Computed values

1. amorphous B50Si50 at 2.437 g/cm³: r2SCAN+rVV10 (remark: a learned potential made the glass) modulus of elasticity in tension 173 GPa, average coordination number Z 4.84, bond length averaged over all bonds 2.041 angstrom, formation energy E_f 0.284 eV atom⁻¹, p -1.8 GPa
2. amorphous Si66B29Al5 oxide: r2SCAN+rVV10 (remark: a learned potential made the glass) density 2.149 g/cm³, modulus of elasticity in tension 49.2 GPa, average coordination number of the cations 3.71, bond length averaged over all bonds 1.564 angstrom, formation energy E_f -2.87 eV atom⁻¹
3. amorphous As24Te48.6Se27.4: r2SCAN+D3 (remark: a learned potential made the glass) energy of formation 0.0702 eV atom⁻¹
4. amorphous La58Zr42 oxide: r2SCAN with HSE06's shift (remark: a learned potential made the glass) computed Tauc gap 5.22 eV, refractive index n at λ = 633 nm 2.096
5. amorphous Ba38W5Te57 oxide: r2SCAN+rVV10 (remark: a learned potential made the glass) density 5.282 g/cm³, modulus of elasticity in tension 30.9 GPa, average coordination number of the cations 5.23, bond length averaged over all bonds 2.401 angstrom, formation energy E_f -1.93 eV atom⁻¹
6. amorphous Mg50Si30Al10Ta10 oxide: DFT (r2SCAN) (remark: a learned potential made the glass) computed Eg (with band tails) 4.00 eV
7. amorphous Si–C–H (52 at.% Si, 23 at.% C and 25 at.% H, 2.187 g/cm3): r2SCAN+rVV10 (remark: a learned potential made the glass) modulus of elasticity in tension 113 GPa, bond length averaged over all bonds 2.073 angstrom, formation energy E_f 0.149 eV atom⁻¹, p -1.3 GPa
8. amorphous Hf65Al35 oxynitride with 40% N: r2SCAN+rVV10 (remark: a learned potential made the glass) density 8.025 g/cm³, modulus of elasticity in tension 168 GPa, average coordination number of the cations 5.33, bond length averaged over all bonds 2.044 angstrom, formation energy E_f -2.72 eV atom⁻¹
9. amorphous Ge₅₀In₁₄Te₃₆: r2SCAN with HSE06's shift (remark: a learned potential made the glass) refractive index n at λ = 1550 nm 4.702
10. amorphous Ge16As9Si7Se68: r2SCAN+rVV10 (remark: a learned potential made the glass) density 3.979 g/cm³, modulus of elasticity in tension 13.6 GPa, average coordination number Z 2.56, bond length averaged over all bonds 2.368 angstrom, formation energy E_f -0.197 eV atom⁻¹
11. amorphous Zn₀.₇₅Sn₀.₁₈Ga₀.₀₇O₁.₂₁₅: DFT (r2SCAN) (remark: a learned potential made the glass) dielectric constant κ (static) 13.5
12. amorphous Ti₀.₅₆La₀.₁₉Ga₀.₁₅Bi₀.₁O₁.₇₈: r2SCAN+rVV10 (remark: a learned potential made the glass) density 5.340 g/cm³, modulus of elasticity in tension 105 GPa, average coordination number of the cations 5.95, bond length averaged over all bonds 2.129 angstrom, formation energy E_f -3.08 eV atom⁻¹